1. NaSi3BO8 (P-1): DFT-r2SCAN formation energy per atom -2.86 eV/atom
2. PdPt6Ga2 (P63/mcm): DFT-PBEsol formation energy per atom -0.32 eV/atom
3. Cu₄U₃Ge₄ (Immm): DFT-r2SCAN formation energy per atom -0.37 eV/atom
4. PdF4 (I41md): DFT-r2SCAN formation energy per atom -1.36 eV/atom
5. Li6Sr3Ta2O11 (Pmma): DFT-r2SCAN formation energy per atom -2.81 eV/atom
6. Cu₂SO₄ (Fddd): DFT-r2SCAN formation energy per atom -0.97 eV/atom [experiment: formation enthalpy -179.6 kcal/mol, or -1.113 eV/atom (298 K)]
7. Al₃Ba₄Si₃H₄ (R3m): r2SCAN+rVV10 formation energy per atom -0.55 eV/atom
8. Be₂Ni (I4/mmm): DFT-PBEsol formation energy per atom -0.33 eV/atom
9. MoYC (C2/m): DFT-r2SCAN formation energy per atom -0.21 eV/atom
10. AlGa₇Be₃I₁₆ (P1): r2SCAN+rVV10 formation energy per atom -0.47 eV/atom
11. RbOH (Cmc2₁): DFT-r2SCAN formation energy per atom -1.41 eV/atom [experiment: RbOH (P21/m): formation enthalpy -98.9 kcal/mol (298 K)]
12. Hg2CdZnS4 (R3m): r2SCAN+rVV10 formation energy per atom -0.51 eV/atom
13. AlFe₂ (P3̄m1): DFT-r2SCAN formation energy per atom -0.14 eV/atom
14. LaMgNi4 (F-43m): r2SCAN+rVV10 formation energy per atom -0.23 eV/atom
15. BiPb₃F₉ (Pm3̄m): DFT-r2SCAN formation energy per atom -2.54 eV/atom
16. CaRhSi3 (I4mm): DFT-r2SCAN formation energy per atom -0.64 eV/atom
17. DyPdSi (Pnma): DFT-r2SCAN formation energy per atom -1.04 eV/atom
18. InTl₂LiCl₆ (I4/m): r2SCAN+rVV10 formation energy per atom -1.52 eV/atom
19. PdNiHo₂Sb₂ (P4̄m2), ISPIN = 1: DFT-r2SCAN formation energy per atom -0.97 eV/atom
20. NpAuPb (F-43m): DFT-r2SCAN formation energy per atom -0.54 eV/atom
21. ScF3 (Pnma): r2SCAN+rVV10 formation energy per atom -4.28 eV/atom [experiment: ScF3 (Pm-3m): formation enthalpy -1629.2 kJ/mol (298 K)]
22. In₂Te₅(I): r2SCAN+rVV10 formation energy per atom -0.31 eV/atom [experiment: In2Te5 (phase not stated): formation enthalpy -191.7 kJ/mol]
23. NiZr₃ (Cmcm): DFT-r2SCAN formation energy per atom -0.22 eV/atom
24. MoNa₃O₄Cl (P4/nmm): DFT-r2SCAN formation energy per atom -2.21 eV/atom